Simulation summary

[r²SCAN+rVV10] clean Ir(111), O atom (in CO; bonded to C) of reacted COS (split into CO (on Ir) and S (on Ir)), at a coverage of 0.98/nm² (remark: other products may be lower): internuclear distance of the oxygen-carbon bond = 1.15 Å, vertical distance above the highest heavy atom of the adsorbate-free surface = 3.2 Å
[r²SCAN+rVV10 on rescaled rev-vdW-DF2 geometries] Al-doped stepped Ru(10-15) (one substitutional dopant in the top plane) (remark: the same calculation in rev-vdW-DF2 missed its lab check on pure metals): E_f(Al_Ru) with respect to solid Al and Ru = -2.10 eV, energy change on moving the impurity to this site from an equivalent site 3.9 Å below the surface = -1.28 eV
[ωB97M-V//ωB97X-D3(BJ)] dissociative electron ionisation of an isolated ZrH4 molecule into ZrH3⁺, atomic hydrogen and 2 outgoing electrons (remark: not checked against measurements): thermochemical threshold at 0 K = 10.48 eV
[r²SCAN+rVV10//rev-vdW-DF2] the reaction NH3* + Cl* → NH2* + HCl* on Si-terminated MnP-type RhSi(011) (axes b < a < c) (remark: the same calculation in rev-vdW-DF2 missed its lab check; a lower minimum lies just before the saddle): barrier height from the separately adsorbed reactants = 1.42 eV
[r²SCAN+rVV10] hydroxylated low-cristobalite SiO2(101) with 4.9 non-geminal silanols per nm², etch step (*NH)2(*O)SiF + HF(g) + H2O(g) → (*NH)(*O)SiF2···*NH2 + H2O(g) (HF adding across the Si-N back bond, with H2O as the proton's relay; NH in place of two of the site's O neighbours), surface unit cell of 1.63 nm² (remark: not checked against measurements): total adsorption energy of both molecules before reaction, negative if bound = -1.31 eV, reaction energy ΔE = E(separated products) − E(separated reactants) = -0.42 eV, reaction energy from the separated reactants to the separated products, at the best site found = -0.61 eV, energy of the adsorbed products relative to the separated reactants, before desorption = -1.02 eV
[r²SCAN-D4//ωB97X-D3(BJ)] unimolecular gas-phase decomposition of InBr3(C2H4) to InBr3 + C2H4 (remark: not checked against measurements): 0 K bond dissociation energy = 0.52 eV
[PBEsol] the Σ33 (441)[1-10] symmetric tilt grain boundary in fcc Au (remark: not checked against measurements): separation energy = 1.83 J/m²
[r²SCAN+rVV10] Sn on Se's site in free-standing monolayer 2H-WSe2 (remark: not checked against measurements): formation energy when neutral (from α-Sn and solid Se) = 3.15 eV
[CCSD(T)//ωB97X-D3(BJ)] reaction HOF(g) → OF(g) + H(g) (remark: not checked against measurements): 0 K bond dissociation energy = 4.22 eV
[scalar-relativistic PBE0] isolated neutral Si–Cr atom pair, lowest state found, referenced to the free atoms (remark: not checked against measurements): interaction potential at an internuclear distance of 0.15 Å = 11457.5 eV, interaction potential at an internuclear distance of 0.2 Å = 6551.6 eV, interaction potential at an internuclear distance of 0.25 Å = 4170.6 eV, interaction potential at an internuclear distance of 0.3 Å = 2804.7 eV, interaction potential at an internuclear distance of 0.35 Å = 1899.8 eV, interaction potential at an internuclear distance of 0.4 Å = 1326.4 eV
[r2SCAN] hexagonal pentatitanium trisilicide (P63/mcm), Ni at an interstitial site (Ni_i) (remark: a lower electronic state may exist): magnetic moment on the Ni atom = 0.0 Bohr magnetons, Ω_rel = 10.7 Å^3, nearest Ni–Ti separation = 2.17 Å
[PBEsol] SrTiO3 crystallized in a perovskite lattice, (111) film clamped to the lattice of CaRuO3, space group P-1, pseudocubic axes a ≤ b ≤ c, single domain at 0 K and fixed strain (remark: the same calculation in r2SCAN+rVV10 missed its lab check; a very soft mode makes the permittivity uncertain normal to the film; functionals disagree over twofold along one direction; omits the quantum motion that keeps real SrTiO3 non-polar): minimum principal static relative permittivity = 264, median eigenvalue of the static permittivity tensor εs = 370, largest principal static dielectric constant = 770
[ωB97M-V/SMD//B3LYP-D4 with no outer waters] aqueous conversion of [TaO(H3SiO4)(OH)3(H2O)]⁻ (distorted octahedral, singlet, ligand bound by 1 O, protonated at O ×3) to [TaO(H3SiO4)(OH)3]⁻ (square pyramidal, singlet, ligand bound by 1 O, protonated at O ×3), balanced by liquid water; ligand, in any protonation state: silicate (remark: not checked against measurements): standard-state Gibbs free energy change (25 °C) = 4.2 kJ/mol
[r²SCAN+rVV10//rev-vdW-DF2] dissociation of adsorbed TiNF3 into adsorbed TiF3 and adsorbed N on the N/Ti-terminated (100) surface of TiN (remark: this method puts whole depositions too far uphill): energy of reaction with all species adsorbed separately = 3.00 eV
[r2SCAN] trigonal divanadium nitride (P-31m), H at an interstitial site (H_i), another low-lying interstitial site, hydrogen adjacent to 6 vanadium and 2 nitrogen atoms, 1.96 Å from the nearest vanadium position in the perfect crystal: H Bader charge = -0.65 e, H Bader volume = 4.3 Å^3
[ωB97M-V//ωB97X-D3(BJ)] reaction CrCl⁺(g) → Cr⁺(g) + Cl(g) (remark: not checked against measurements): 0 K dissociation energy = 2.49 eV